{"compound": "cubic NaBaBi", "space_group": "F-43m", "method": "GGA-PBEsol", "formation energy from the elements [eV per atom]": -0.71}
{"compound": "Y2Fe2Ga", "space_group": "Immm", "method": "SevenNet-0 (machine-learned potential)", "remark": "doubtful: it relaxed to a cell whose proportions differ from the given one's by over 8%", "formation energy from the elements [eV per atom]": -0.27}
{"compound": "hexagonal CsAgTe", "space_group": "P-6m2", "method": "PET-OMAD-S (machine-learned potential)", "formation energy from the elements [eV per atom]": -0.61}
{"compound": "tetragonal Gd3NiAg2", "space_group": "P4/mmm", "method": "MACE-MPA-0 (machine-learned potential)", "formation energy from the elements [eV per atom]": -0.31}
{"compound": "trigonal Mg2Ga2S5", "space_group": "P-3m1", "method": "BEEF-vdW", "formation energy from the elements [eV per atom]": -1.11}
{"compound": "trigonal Pd2Zn3", "space_group": "P-3m1", "method": "rVV10", "formation energy from the elements [eV per atom]": -0.35}
{"compound": "tetragonal CsMg4P2As", "space_group": "P4/mmm", "method": "HSE", "formation energy from the elements [eV per atom]": -0.75}
{"compound": "Si5CGe4", "space_group": "I-4m2", "method": "DFT-LDA", "remark": "doubtful: it includes the strain energy of another functional's geometry", "formation energy from the elements [eV per atom]": 0.22}
{"compound": "AgAl3P2Se2", "space_group": "P-4m2", "method": "PET-OMAD-S (machine-learned potential)", "formation energy from the elements [eV per atom]": -0.56}
{"compound": "tetragonal BaRu2SiP", "space_group": "I4mm", "method": "mBEEF", "formation energy from the elements [eV per atom]": -0.78}
{"compound": "cubic CaMgZnAl", "space_group": "F-43m", "method": "HSE", "formation energy from the elements [eV per atom]": -0.13}
{"compound": "trigonal RbCdAlBr6", "space_group": "P312", "method": "r²SCAN", "formation energy from the elements [eV per atom]": -1.47}
{"compound": "monoclinic ordered NaInS1.5Te0.5", "space_group": "C2", "method": "GGA-PBEsol", "formation energy from the elements [eV per atom]": -0.78}
{"compound": "triclinic MgAl2SeSTe2", "space_group": "P1", "method": "MACE-MPA-0 (machine-learned potential)", "formation energy from the elements [eV per atom]": -0.82}
{"compound": "Y4Te3S4", "space_group": "C2/m", "method": "PET-MAD-S 1.6 (machine-learned potential)", "formation energy from the elements [eV per atom]": -2.03}
{"compound": "cubic Sc6Al2CO", "space_group": "Fm-3m", "method": "r²SCAN", "formation energy from the elements [eV per atom]": -1.20}
{"compound": "orthorhombic ordered Ti4Zn0.5Cd0.5", "space_group": "Cmmm", "method": "r2SCAN+SOC", "formation energy from the elements [eV per atom]": -0.03}
{"compound": "hexagonal Ba2Rh", "space_group": "P6_3mc", "method": "GGA-PBEsol", "formation energy from the elements [eV per atom]": -0.12}
{"compound": "monoclinic CuHg2AlSe3S", "space_group": "Cm", "method": "HSE", "formation energy from the elements [eV per atom]": -0.55}
{"compound": "Nb3In", "space_group": "Cmmm", "method": "LAK", "remark": "doubtful: it includes the strain energy of another functional's geometry", "formation energy from the elements [eV per atom]": 0.02}
{"compound": "tetragonal Cs2ZnF4", "space_group": "I4/mmm", "method": "r²SCAN", "formation energy from the elements [eV per atom]": -2.84}
{"compound": "NaCaLaCl6", "space_group": "P3", "method": "WC", "formation energy from the elements [eV per atom]": -2.34}
{"compound": "trigonal Sc3C2", "space_group": "P-3m1", "method": "OFR2", "formation energy from the elements [eV per atom]": -0.62}
{"compound": "orthorhombic WV3C4", "space_group": "Pmm2", "method": "HSE", "formation energy from the elements [eV per atom]": -0.13}